Computed values

crystal  system  functional  remark  result
asymmetric 21.8° grain boundary (1 -5 3)/(1 -17 5) (Σ21) in CsCl-type RuAl  -  LAK + Landauer transport  the same calculation in r2SCAN missed its lab check on pure metals' clean boundaries; a lower structure may exist; a form of nearly equal energy has another resistance  specific resistance (resistance × area) 1.48 fΩ m²; mean electron reflectivity seen from the (1 -5 3) grain 66.8 %; mean electron reflectivity seen from the (1 -17 5) grain 65.5 %; Landauer conductance per unit cross-sectional area 0.4475 ×10¹⁵ S/m²
fcc Ir bicrystal boundary of Σ3 asymmetric tilt type, (552)∥(112), tilt axis [1-10]  -  PBEsol + Landauer transport  the same calculation in r2SCAN missed its lab check  specific resistance (resistance × area) 0.235 fΩ m²; mean electron reflectivity seen from the (552) grain 31.7 %; mean electron reflectivity seen from the (112) grain 32.3 %; Landauer conductance per unit cross-sectional area 1.363 ×10¹⁵ S/m²
Σ9 (111)/(-1-15)[1-10] asymmetric tilt grain boundary in bcc W  -  PBEsol + Landauer transport  the same calculation in r2SCAN missed its lab check  specific resistance (resistance × area) 1.65 fΩ m²; mean electron reflectivity seen from the (111) grain 60.2 %; mean electron reflectivity seen from the (-1-15) grain 61.4 %; Landauer conductance per unit cross-sectional area 0.3694 ×10¹⁵ S/m²
the asymmetric 43.2° grain boundary (5 -8 4)/(-10 -2 1) (Σ35) in fluorite NiSi2  -  LAK + Landauer transport  the same calculation in r2SCAN missed its lab check on pure metals' clean boundaries; a form of nearly equal energy has another resistance  specific resistance (resistance × area) 5.25 fΩ m²; mean electron reflectivity seen from the (5 -8 4) grain 74.2 %; mean electron reflectivity seen from the (-10 -2 1) grain 72.1 %; Landauer conductance per unit cross-sectional area 0.1393 ×10¹⁵ S/m²
asymmetric 52.2° grain boundary (5 -11 3)/(-5 -9 7) (Σ31) in fcc Cu  -  PBEsol + Landauer transport  the same calculation in r2SCAN missed its lab check  specific resistance (resistance × area) 0.191 fΩ m²; mean electron reflectivity seen from the (5 -11 3) grain 18.6 %; mean electron reflectivity seen from the (-5 -9 7) grain 17.1 %; Landauer conductance per unit cross-sectional area 0.9328 ×10¹⁵ S/m²
Σ57 (871)[-111] symmetric tilt grain boundary in fcc Rh  -  r²SCAN + Landauer transport  this method missed its lab check; a lower structure may exist; may not be converged  specific resistance (resistance × area) 0.245 fΩ m²; mean electron reflection probability 36.2 %; Landauer conductance per unit cross-sectional area 1.480 ×10¹⁵ S/m²
Σ3 [1-10] (55-4)/(-1-18) asymmetrical tilt grain boundary in bcc molybdenum  -  r²SCAN + Landauer transport  this method missed its lab check; may not be converged  specific resistance (resistance × area) 0.791 fΩ m²; mean electron reflectivity seen from the (55-4) grain 48.6 %; mean electron reflectivity seen from the (-1-18) grain 49.8 %; Landauer conductance per unit cross-sectional area 0.6216 ×10¹⁵ S/m²
Σ9 (110) twist grain boundary in bcc Ta  -  r²SCAN + Landauer transport  this method missed its lab check; may include another fault beside the boundary  specific resistance (resistance × area) 1.03 fΩ m²; mean electron reflection probability 63.7 %; Landauer conductance per unit cross-sectional area 0.6209 ×10¹⁵ S/m²
the asymmetric 48.2° grain boundary (5 -7 1)/(-1 -1 1) (Σ15) in CsCl-type NiAl  -  LAK + Landauer transport  the same calculation in r2SCAN missed its lab check on pure metals' clean boundaries  specific resistance (resistance × area) 0.909 fΩ m²; mean electron reflectivity seen from the (5 -7 1) grain 47.6 %; mean electron reflectivity seen from the (-1 -1 1) grain 50.1 %; Landauer conductance per unit cross-sectional area 0.5381 ×10¹⁵ S/m²
fcc Rh(111) / one sheet of graphene / fcc Rh(111) junction  listed from the bottom up, matched at 13:16:13 surface cells, strained by up to 0.8%, each crystal's close-packed rows turned from the last one's by 14° then 14°, the two leads aligned, taking the sheet's zigzag rows  LAK + Landauer transport  the same calculation in r2SCAN missed its lab check on sharp joins of pure metals; an idealized interface; a layer is distorted or partly rebuilt  specific resistance (resistance × area) 1.66 fΩ m²; mean electron reflection probability 78.8 %; Landauer conductance per unit cross-sectional area 0.4746 ×10¹⁵ S/m²
junction of two C54 TiSi$_2$(001) slabs with an interlayer of 3.4 carbon atoms per nm²  bottom-to-top sequence, in-plane close-packed directions aligned, indexed with a < b < c  PBEsol + Landauer transport  the same calculation in r2SCAN missed its lab check on sharp joins of pure metals; an idealized interface  specific resistance (resistance × area) 1.44 fΩ m²; mean electron reflection probability 43.6 %; Landauer conductance per unit cross-sectional area 0.3032 ×10¹⁵ S/m²
(20-21)[1-210] symmetric tilt grain boundary in AlB2-type TiB2  -  r²SCAN + Landauer transport  this method missed its lab check on pure metals' clean boundaries  specific resistance (resistance × area) 5.50 fΩ m²; mean electron reflection probability 65.3 %; Landauer conductance per unit cross-sectional area 0.1188 ×10¹⁵ S/m²